Calculated properties

Sn at the Σ5 (310)[001] symmetric tilt grain boundary in fcc Rh (substituting for Rh 2.3 Å from the boundary plane, one solute atom per 0.91 nm²) was studied in r2SCAN (remark: this method missed its lab check), where its impurity segregation energy with respect to the substitutional position in bulk Rh (negative = attractive) equals -0.18 eV.